Calculated properties

## rhombohedral Al4C3, (11-20)-plane biaxial strain: +1.5%, cell clamped out of plane
HSE results
calculated direct gap Eg,dir: 2.864 eV

## RhNi3Mg8 in C2/m
r2SCAN+rVV10 results
near-Fermi-level density of states (DOS, window half-width ≈ 0.4 eV): 0.420 states/eV per atom
Mg2Rh–Mg2Ni mixing energy (I4/mmm endmembers as reference): -0.506 meV/atom

## BiGaSe in P21/m
HSE06+D3(BJ) results
calculated direct gap Eg,dir: 0.901 eV
hole effective mass mh* harmonically averaged over directions: 0.131 m_e
modulus of rigidity (Hill average): 15.69 GPa
E_VRH: 39.06 GPa
Poisson's ratio νH in the Hill approximation: 0.245

## Al3CuNiIr in P4mm
GGA-PBEsol results
volume: 13 Å³ per atom

## antiperovskite AuCa3N, under uniaxial strain of +1.2% in the [001] direction
HSE results
remark: without LO-TO splitting
maximum zone-center phonon frequency (no LO-TO splitting): 330 cm^-1

## MoHf3 in Immm, lattice parameters set to Ti3Mo values
GGA-PBEsol results
remark: without LO-TO splitting
maximum zone-center phonon frequency (no LO-TO splitting): 212 cm^-1

## VHfBr6 in P-31m
HSE06+D3(BJ) results
ΔHf: -1.7 eV per atom

## Au3CaB in P4mm
r²SCAN results
ΔHf: -0.3 eV per atom